According to PET-OMat-S (machine-learned potential), trigonal In8Ga4PNSb10 in P3m1, trigonal (remark: doubtful: the cell and its end members may not have kept one structure) has an energy relative to the composition-weighted average of In4Ga2PSb5 and In4Ga2NSb5 in their P3m1 forms of 1.099 meV atom⁻¹.